Simulation summary

r²SCAN gives the (301) surface of Ti4Co4Ge7 (space group I4/mmm) (no spin) a γ_surf of 1.73 J m⁻². r2SCAN+rVV10 gives GdSiB (space group P-6m2) a largest site-resolved magnetic moment of 7.06 Bohr magnetons, a saturation magnetization of 0.00 T, an unsigned degree of spin polarisation at E_F of 0.00 % and an energy of the lowest non-ferromagnetic order relative to the ferromagnetic state of -26 meV per magnetic atom. r²SCAN predicts that CuPt5 (space group C2/m) has an E_f of -0.07 eV/atom. r²SCAN gives Cu3Y2Si (space group P21/m) a signed spin polarisation of the current (majority +, minority −) of 0.00 %, a lowest plasma frequency ω_p along any direction of 2.40 eV, a free-carrier plasma frequency along the direction where it is highest of 3.97 eV, a product of bulk resistivity and electron mean free path of 21.2 10⁻¹⁶ Ω m², a ρλ along the best axis of 14.0 10⁻¹⁶ Ω m² and a (ρλ)_max (worst axis) of 35.5 10⁻¹⁶ Ω m². r²SCAN predicts that Ga15NiSi16O48 (space group P31m) (remark: the magnetic order is undecided) has a largest site-resolved magnetic moment of 1.71 Bohr magnetons, a saturation magnetization of 0.04 T and an energy of the lowest non-ferromagnetic order relative to the ferromagnetic state of 0.0 meV per magnetic atom. r²SCAN gives a Bi3Au3Ba(0001) slab (space group P63/m) a γ_surf of 0.35 J m⁻². r²SCAN predicts that RhRu (space group Pmma) has a cell volume per atom of 13.6 A^3/atom. r²SCAN gives AlHf4Si (space group I422) a crystal elongation from the Wulff construction of 1, a particle flatness (Wulff model) of 1.03, a Wulff-averaged surface energy of 2.149 J m⁻², a formation energy at a particle size of 5 nm of -0.235 eV/atom and an equilibrium morphology sphericity of 0.96.